First-principles data

Q: What does DFT (r2SCAN) give for a (1 1 0) slab of Ag2 Mg1 Zn1 (space group Fm-3m, no. 225) (6.8 Å thick layer)?
A: The surface energy γ is 0.95 J/m^2.